A C atom (in C2H6Si; bonded to 3 H and Si; one of 2 alike) of the adsorbed product of the step O-SiMe2(NMe2)* + H → O-SiMe2* + HNMe2 (earlier: SiMe2(NMe2)2 binds at O-H and loses NMe2 as HNMe2) on α-cristobalite SiO2(101) with 4.9 single silanols per nm² (coverage 0.61 per nm²) was studied in PBEsol ΔSCF on r2SCAN+rVV10 geometries (remark: its lab check passed, but had no case like this; the product may have lower forms), where its C 1s binding energy (referenced to the vacuum level of the adsorbate-free surface, calibrated to one measured line) equals 290.06 eV.
A C atom (in C6H5CoO; bonded to O and Co, and to 3 Ru of the surface) of reacted CoCp(CO)2 (split into C6H5CoO (on Ru) and CO (on Ru)) on clean Ru(0001) surface (surface coverage 0.99 nm⁻²) was studied in r2SCAN ΔSCF on r2SCAN+rVV10 geometries (remark: its lab check passed, but had no case like this; other products may be lower), where its C 1s core-level binding energy relative to EF (calibrated against one experimental peak) equals 285.21 eV.